Computed values

Si0.5Ge0.5(100)-(2×1):H with one H per dimer atom, C atom (in C2H5O2; bonded to H, 2 O and C) of reacted acetic acid (turned into C2H5O2 (with H from the slab, on Si)), surface coverage 0.82 nm⁻²
functional: r2SCAN on r2SCAN+rVV10 geometries
remark: one random arrangement of the alloy; other products may be lower
ground-state Bader charge of C: 1.07 e
Bader charge of C with the core hole (hole charge included): -0.05 e
Bader electron gain ΔN of the adsorbate in response to core ionization (overestimates the transferred charge): 0.18

(101) face of low cristobalite (SiO2) bearing 4.9 F atoms per nm², etch step (*O)3SiF + H(g) → (*O)2SiHF + *O• (H• breaking the Si-O back bond, from the Si side), simulation box with 1.63 nm² in-plane area
functional: r2SCAN+rVV10
remark: the saddle may be that of another motion
Si-H distance at the transition state (a bond that the reaction forms): 1.46 Å
silicon–oxygen separation in the transition state for the bond that breaks: 2.83 angstrom

the gas-phase ligand exchange VCl4 + AlH3 → VHCl3 + AlH2Cl
functional: PW6B95-D3(BJ)//ωB97X-D3(BJ)
remark: not checked against measurements
enthalpy change from reactants to products at 298 K: -29.0 kJ mol⁻¹

the gas-phase dissociative ionization e⁻ + IrCl(CO)2 → Ir(CO)2 + Cl⁺ + 2 e⁻
functional: CCSD(T)//ωB97X-D3(BJ)
remark: not checked against measurements
minimum energy thermochemically required for the reaction at 0 K: 16.83 eV

Mo(110), with half a layer of O in threefold hollows (2×1), surface Mo atom (bonded to 2 O and 10 Mo, and to Cl of the adsorbate; 1.2 Å below the adsorbate-free surface's top heavy atom) beside intact adsorbed HfCl4, coverage 0.89 per nm²
functional: r2SCAN on r2SCAN+rVV10 geometries
remark: at best metastable, as a reacted form is lower
ground-state Bader charge of Mo: 0.53 e
Bader charge of Mo with the core hole (hole charge included): 0.08 e

diffusion of the interstitial C along the Σ5 (310)[001] symmetric tilt grain boundary in CsCl-type RuAl
functional: RPBE
remark: not checked against measurements
segregation energy referenced to the identical defect in bulk RuAl (negative values favor segregation): -0.81 eV

gas-phase dissociation CMe2⁻ → CMe⁻ + CH3
functional: ωB97M-V//ωB97X-D3(BJ)
remark: not checked against measurements
E_diss at 0 K: 3.31 eV

an O vacancy near the interface of amorphous Al2O3 on amorphous InGaZnO4, 1.5 Å into the amorphous InGaZnO4 from interface 1, at a site bonded to 1 Ga + 2 In
functional: TASK
remark: one site in one model; a nearby site is lower; a lower state of another sort isn't counted; the carrier is trapped on other atoms nearby; a lower structure may be missing; the same calculation in HSE06 missed its lab check
spacing of the (q/q−1) and (q+1/q) charge transition levels, U_eff = ε(q/q−1) − ε(q+1/q), at q = +1: 0.01 eV

thermal atomic layer deposition of rhodium on Rh(111) from rhodium acetylacetonate (Rh(acac)3) and Al(CH3)3, doses: 10 Pa for 2 s then 100 Pa for 10 s, with 5 s purges, acac: acetylacetonate
functional: a mean-field microkinetic model on RPBE//rev-vdW-DF2 (worse than guessing on published processes)
remark: this model missed its lab check; the model has no sink for the precursor's carbon, so any that stays limits growth; saturation is unsure, as dense layers rebuild the surface; no growth of Rh, with solid RhAl favoured; that may be false, as this functional puts deposition too far uphill
net Rh growth per cycle at 300 °C: 0.00 atoms/nm²

the reaction CO2* → CO* + O* on Ni/Si-terminated NiSi(111)
functional: harmonic transition-state theory on rev-vdW-DF2
remark: this method missed its lab check on barriers
log10 of the forward rate coefficient in s⁻¹ at 200 °C: 7.9
log10 of the forward rate coefficient in s⁻¹ at 300 °C: 8.9
log10 of the forward rate coefficient in s⁻¹ at 400 °C: 9.6
lg(k_rev/s⁻¹) at 300 °C, site-normalised, unit coverages: 2.8
log10 of the reactive sticking coefficient at 300 °C: -0.1

amorphous InGaZnO4 with a low mass density of 5.53 g cm⁻³, In atom (bonded to 5 O; 3.70 Å from the defect) at interstitial H (charge -1; as H on metal; nearest metals Zn at 1.6 Å, Zn at 1.7 Å, Zn at 2.9 Å, Zn at 3.1 Å and In at 3.3 Å)
functional: r2SCAN meta-GGA
remark: not checked against measurements; a learned potential made the glass; usually not the lowest form at this charge; without the cell's charged background, about 0.2 eV higher per unit of positive charge; with the core hole its sign may differ
ΔEB(In 1s, initial state) with respect to the pristine-film In average: -0.05 eV
initial-state ΔBE(In 1s) vs. the same atom without the defect: -0.12 eV

NH2/NH-terminated β-Si3N4(0001) with 6.0 NH2 nm⁻² and 6.0 NH nm⁻², C atom (bonded to 3 H and Al; one of 2 alike) of intact adsorbed AlMe2Cl, surface coverage 0.67 nm⁻²
functional: r2SCAN+rVV10
smallest bonded C–H distance: 1.09 angstrom
maximum C–H bond length: 1.10 angstrom
C–Al bond length: 1.97 angstrom
z coordinate relative to the highest non-hydrogen atom of the slab without adsorbate: 2.6 angstrom

B-doped InAs (F-43m, 5.6×10²⁰ cm⁻³, 3.12% of In sites substituted), periodic doping, neutral charge state, lattice vectors held at pristine r2SCAN+rVV10 values, SOC off
functional: r2SCAN meta-GGA
remark: the same calculation in HSE06 missed its lab check
calculated dopant-induced band-gap change ΔEg between host-derived band edges: -0.114 eV

tetragonal (P42/nmc) Hf0.5Zr0.5O2 with Se on 3.12% of the anion sites, relaxed lattice parameters and positions (zero stress), one Hf16Zr16O62Se2 SQS, no configurational averaging
functional: DFT (PBEsol)
remark: the same calculation in r2SCAN+rVV10 missed its lab check; the tetragonal cell is distorted, and is tetragonal only on average; functionals disagree widely
εr^S (static, mean): 47.9
smallest eigenvalue of the static εr tensor at zero strain change: 21.8
intermediate principal clamped static permittivity ε^S: 37.1
largest principal static relative permittivity ε^S: 84.8

reaction Cu(dmap)* + O* → Cu(CH3N(CH3)CH2C(CH3)O)* + OH* on Cu(111), dmap: 1-dimethylamino-2-propoxide
functional: rev-vdW-DF2
remark: this method puts whole depositions too far uphill
reaction energy E_rxn, non-interacting separate adsorbates: -0.20 eV

clean TiN(100) surface, F atom (bonded to C, and to Ti of the surface; one of 2 alike) of intact adsorbed CF3COOH, surface coverage 0.86 nm⁻²
functional: PBEsol ΔSCF on r2SCAN+rVV10 geometries
remark: not checked against measurements; at best metastable, as a reacted form is lower
ΔBE(F 1s) vs. F bonded to C in CF3COOH(g) (adsorbate-free surface work function Φ added): -2.72 eV